| Compound | Space group | Case | Method | Result |
|---|---|---|---|---|
| Br6Li2Th | P-31m | - | MACE-MPA-0+D3(BJ) (machine-learned potential) | G_VRH 7.82 GPa; Hill-averaged Young's modulus 19.95 GPa; elastic stiffness coefficient c11 35.04 GPa; elastic stiffness coefficient c12 10.11 GPa; elastic stiffness coefficient c13 5.55 GPa; elastic stiffness coefficient c33 24.22 GPa |
| C2MoU | Pnma | (001) surface plane, 16.5 Å thin film | DFT-r2SCAN | calculated electronic band gap 0.00 eV |
| MgAc2O4 | I4/mmm | (100) surface, 9.8 Å film | DFT-PBEsol | calculated electronic band gap 2.03 eV |
| ε-dititanium nitride | - | - | TM | electronic DOS in a window of about ±0.4 eV centered on the Fermi energy 0.494 states/eV per atom |